First-principles data

When intermetallic Mg6Rh5In in #71 is calculated with r2SCAN, the average Bader volume per Mg atom is 5.3 Å^3, the average Bader volume per Rh atom is 26.2 Å^3 and the average Bader volume per In atom is 23.6 Å^3.